Computed values

formula & case & theory & remark & adatom adsorption energy vs. free atom, sign chosen so that positive means bound [eV] \\
\hline
single W adatom on TiN(111), with a full layer of O in the places of the next N, and H on one O in three & adsorbed without reacting with the surface & r²SCAN+rVV10 & this method missed its lab check; rests on an intact structure that is metastable against reacting with the surface; an idealized termination & 2.52 \\
individual Mo atom on the (111) surface of Al & adsorbed without reacting with the surface & r²SCAN+rVV10 & this method missed its lab check & 2.59 \\
single Sb adatom on Si(111), with one CH3 on each top Si atom & adsorbed without reacting with the surface & DFT (PBEsol) & the same calculation in r2SCAN+rVV10 missed its lab check & 0.05 \\
single Ta adatom on monolayer h-BN & adsorbed without reacting with the surface & r²SCAN+rVV10 & this method missed its lab check & 0.80 \\